Computed values

We ran HSE06 on a C–F defect pair (CO–FO) in bixbyite In₂O₃ (most stable configuration of each charge state) (remark: not checked against measurements) and found that its lowest principal value of the elastic dipole (positive if it expands the crystal) (charge -1, Fermi level at the valence band top) is 10.2 eV, its middle principal value of the elastic dipole (positive if it expands the crystal) (charge -1, Fermi level at the valence band top) is 11.3 eV and its highest principal value of the elastic dipole (positive if it expands the crystal) (charge -1, Fermi level at the valence band top) is 13.5 eV.
When a N vacancy (VN) in GaN (most stable configuration of each charge state) is calculated with HSE06 (remark: not checked against measurements), the lowest principal value of the elastic dipole (positive if it expands the crystal) (charge +3, Fermi level at the valence band top) is 9.2 eV, the middle principal value of the elastic dipole (positive if it expands the crystal) (charge +3, Fermi level at the valence band top) is 18.7 eV and the highest principal value of the elastic dipole (positive if it expands the crystal) (charge +3, Fermi level at the valence band top) is 18.7 eV.
When substitutional Ni (NiRu) in Ru is calculated with PBEsol (remark: this method missed its lab check), the lowest principal value of the elastic dipole (positive if it expands the crystal) is -5.2 eV, the middle principal value of the elastic dipole (positive if it expands the crystal) is -5.1 eV and the highest principal value of the elastic dipole (positive if it expands the crystal) is -5.1 eV.
We ran HSE06 on a Zr interstitial (Zrᵢ) in Si (most stable configuration of each charge state) (remark: the spin is unsure) and found that its lowest principal value of the elastic dipole (positive if it expands the crystal) (charge +2, Fermi level at the valence band top) is 10.4 eV, its middle principal value of the elastic dipole (positive if it expands the crystal) (charge +2, Fermi level at the valence band top) is 10.4 eV and its highest principal value of the elastic dipole (positive if it expands the crystal) (charge +2, Fermi level at the valence band top) is 11.9 eV.
We ran PBEsol on a Mo vacancy (VMo) in C11b MoSi₂ (remark: not checked against measurements) and found that its lowest principal value of the elastic dipole (positive if it expands the crystal) is -5.3 eV, its middle principal value of the elastic dipole (positive if it expands the crystal) is -5.3 eV and its highest principal value of the elastic dipole (positive if it expands the crystal) is -1.3 eV.
When a H interstitial (Hᵢ) in theta-Al₂O₃ (most stable configuration of each charge state) is calculated with r²SCAN (remark: not checked against measurements), the lowest principal value of the elastic dipole (positive if it expands the crystal) (charge +1, Fermi level at the valence band top) is -0.8 eV, the middle principal value of the elastic dipole (positive if it expands the crystal) (charge +1, Fermi level at the valence band top) is 3.5 eV and the highest principal value of the elastic dipole (positive if it expands the crystal) (charge +1, Fermi level at the valence band top) is 6.0 eV.
We ran r²SCAN on a Ru interstitial (Ruᵢ) in Si₂N₂O in Cmc2₁, No. 36 (ground-state configuration along the migration path) (remark: a rival form or path lies close; the supercell may bias an open shell's anisotropy; not checked against measurements) and found that its lowest principal value of the elastic dipole (positive if it expands the crystal) (charge +1, Fermi level at the valence band top) is -1.0 eV, its middle principal value of the elastic dipole (positive if it expands the crystal) (charge +1, Fermi level at the valence band top) is -0.7 eV and its highest principal value of the elastic dipole (positive if it expands the crystal) (charge +1, Fermi level at the valence band top) is 1.1 eV.
When a native Si interstitial (Siᵢ) in quartz (SiO₂) in P3₂21, No. 154 (most stable configuration of each charge state) is calculated with DD-r2SCAN (remark: a doubtful state; depends on the cell's size; not checked against measurements), the lowest principal value of the elastic dipole (positive if it expands the crystal) (charge +4, Fermi level at the valence band top) is -3.1 eV, the middle principal value of the elastic dipole (positive if it expands the crystal) (charge +4, Fermi level at the valence band top) is 0.6 eV and the highest principal value of the elastic dipole (positive if it expands the crystal) (charge +4, Fermi level at the valence band top) is 4.1 eV.
We ran DD-r2SCAN on a N–P defect pair (NGe–PGe) in Ge (most stable configuration of each charge state) and found that its lowest principal value of the elastic dipole (positive if it expands the crystal) (charge 0) is -17.9 eV, its middle principal value of the elastic dipole (positive if it expands the crystal) (charge 0) is -17.9 eV and its highest principal value of the elastic dipole (positive if it expands the crystal) (charge 0) is 4.9 eV.
We ran HSE06 on a Ni–vacancy defect pair (NiZn–VZn) in ZnO (ground-state configuration along the migration path) (remark: a rival form or path lies close; the supercell may bias an open shell's anisotropy; not checked against measurements) and found that its lowest principal value of the elastic dipole (positive if it expands the crystal) (charge -2, Fermi level at the valence band top) is 1.0 eV, its middle principal value of the elastic dipole (positive if it expands the crystal) (charge -2, Fermi level at the valence band top) is 1.6 eV and its highest principal value of the elastic dipole (positive if it expands the crystal) (charge -2, Fermi level at the valence band top) is 3.5 eV.
We ran r²SCAN on an Al-vacancy complex (AlNb–VNb) in Nb (ground-state configuration along the migration path) (remark: a rival form or path lies close; the same calculation in PBEsol missed its lab check) and found that its lowest principal value of the elastic dipole (positive if it expands the crystal) is -12.7 eV, its middle principal value of the elastic dipole (positive if it expands the crystal) is -12.7 eV and its highest principal value of the elastic dipole (positive if it expands the crystal) is -9.2 eV.
We ran PBEsol on interstitial S in β-Si3N4 in P63/m (in the lowest form on its migration path) (remark: a rival form or path lies close; not checked against measurements) and found that its lowest principal value of the elastic dipole (positive if it expands the crystal) (charge -2, Fermi level at the valence band top) is 1.3 eV, its middle principal value of the elastic dipole (positive if it expands the crystal) (charge -2, Fermi level at the valence band top) is 1.3 eV and its highest principal value of the elastic dipole (positive if it expands the crystal) (charge -2, Fermi level at the valence band top) is 8.7 eV.
When a B–vacancy defect pair (BAl–VN) in AlN (most stable configuration of each charge state) is calculated with r²SCAN (remark: not checked against measurements), the lowest principal value of the elastic dipole (positive if it expands the crystal) (charge -1, Fermi level at the valence band top) is -16.2 eV, the middle principal value of the elastic dipole (positive if it expands the crystal) (charge -1, Fermi level at the valence band top) is -0.4 eV and the highest principal value of the elastic dipole (positive if it expands the crystal) (charge -1, Fermi level at the valence band top) is 6.7 eV.
We ran r²SCAN on a N–H defect pair (N_O–Hᵢ) in cubic Y₂O₃ (most stable configuration of each charge state) (remark: not checked against measurements) and found that its lowest principal value of the elastic dipole (positive if it expands the crystal) (charge 0) is 0.6 eV, its middle principal value of the elastic dipole (positive if it expands the crystal) (charge 0) is 3.1 eV and its highest principal value of the elastic dipole (positive if it expands the crystal) (charge 0) is 6.4 eV.
When Al on Sc's site in cubic Sc2O3 in Ia-3 (in its lowest form at each charge) is calculated with r²SCAN (remark: the supercell may bias an open shell's anisotropy; not checked against measurements), the lowest principal value of the elastic dipole (positive if it expands the crystal) (charge +1, Fermi level at the valence band top) is -9.1 eV, the middle principal value of the elastic dipole (positive if it expands the crystal) (charge +1, Fermi level at the valence band top) is -7.5 eV and the highest principal value of the elastic dipole (positive if it expands the crystal) (charge +1, Fermi level at the valence band top) is -4.7 eV.
We ran r²SCAN on a Ti–vacancy defect pair (TiHf–VHf) in monoclinic HfO₂ in P2₁/c, No. 14 (ground-state configuration along the migration path) (remark: a rival form or path lies close; not checked against measurements) and found that its lowest principal value of the elastic dipole (positive if it expands the crystal) (charge -4, Fermi level at the valence band top) is -1.0 eV, its middle principal value of the elastic dipole (positive if it expands the crystal) (charge -4, Fermi level at the valence band top) is 3.9 eV and its highest principal value of the elastic dipole (positive if it expands the crystal) (charge -4, Fermi level at the valence band top) is 19.2 eV.
We ran DD-r2SCAN on a B–Sb defect pair (BGe–SbSi) in zinc-blende Si₀.₅Ge₀.₅ (alloy with ordered site occupancies, energetically preferred defect structure taken separately for each charge) (remark: not checked against measurements) and found that its lowest principal value of the elastic dipole (positive if it expands the crystal) (charge 0) is -5.0 eV, its middle principal value of the elastic dipole (positive if it expands the crystal) (charge 0) is -5.0 eV and its highest principal value of the elastic dipole (positive if it expands the crystal) (charge 0) is -3.2 eV.
We ran HSE06 on Y substituting for Sn (YSn) in rutile SnO₂ (most stable configuration of each charge state) (remark: the supercell may bias an open shell's anisotropy; not checked against measurements) and found that its lowest principal value of the elastic dipole (positive if it expands the crystal) (charge 0) is 12.1 eV, its middle principal value of the elastic dipole (positive if it expands the crystal) (charge 0) is 14.1 eV and its highest principal value of the elastic dipole (positive if it expands the crystal) (charge 0) is 17.2 eV.
When C substituting for O (CO) in MgO (most stable configuration of each charge state) is calculated with r²SCAN (remark: the supercell may bias an open shell's anisotropy; not checked against measurements), the lowest principal value of the elastic dipole (positive if it expands the crystal) (charge -1, Fermi level at the valence band top) is 6.0 eV, the middle principal value of the elastic dipole (positive if it expands the crystal) (charge -1, Fermi level at the valence band top) is 12.0 eV and the highest principal value of the elastic dipole (positive if it expands the crystal) (charge -1, Fermi level at the valence band top) is 12.0 eV.
When substitutional Mn (MnCo) in hcp Co is calculated with RPBE (remark: this method missed its lab check), the lowest principal value of the elastic dipole (positive if it expands the crystal) is -0.6 eV, the middle principal value of the elastic dipole (positive if it expands the crystal) is 1.2 eV and the highest principal value of the elastic dipole (positive if it expands the crystal) is 1.2 eV.
We ran r²SCAN on a vacancy–H defect pair (V_C–Hᵢ) in diamond (C) (most stable configuration of each charge state) and found that its lowest principal value of the elastic dipole (positive if it expands the crystal) (charge -1, Fermi level at the valence band top) is 3.3 eV, its middle principal value of the elastic dipole (positive if it expands the crystal) (charge -1, Fermi level at the valence band top) is 3.3 eV and its highest principal value of the elastic dipole (positive if it expands the crystal) (charge -1, Fermi level at the valence band top) is 11.4 eV.
We ran r²SCAN on a Si–vacancy defect pair (SiHf–VO) in ordered Hf₀.₅Zr₀.₅O₂ in Pc, No. 7 (alloy with ordered site occupancies, energetically preferred defect structure taken separately for each charge) (remark: not checked against measurements) and found that its lowest principal value of the elastic dipole (positive if it expands the crystal) (charge 0) is 3.5 eV, its middle principal value of the elastic dipole (positive if it expands the crystal) (charge 0) is 7.0 eV and its highest principal value of the elastic dipole (positive if it expands the crystal) (charge 0) is 10.1 eV.
When a Sn interstitial (Snᵢ) in baddeleyite (ZrO₂) (ground-state configuration along the migration path) is calculated with r²SCAN (remark: a rival form or path lies close; not checked against measurements), the lowest principal value of the elastic dipole (positive if it expands the crystal) (charge 0) is 12.4 eV, the middle principal value of the elastic dipole (positive if it expands the crystal) (charge 0) is 27.2 eV and the highest principal value of the elastic dipole (positive if it expands the crystal) (charge 0) is 30.7 eV.
When a vacancy–H defect pair (V_N–Hᵢ) in BN in F4̄3m, No. 216 (most stable configuration of each charge state) is calculated with DD-r2SCAN (remark: not checked against measurements), the lowest principal value of the elastic dipole (positive if it expands the crystal) (charge 0) is -7.0 eV, the middle principal value of the elastic dipole (positive if it expands the crystal) (charge 0) is -7.0 eV and the highest principal value of the elastic dipole (positive if it expands the crystal) (charge 0) is 25.4 eV.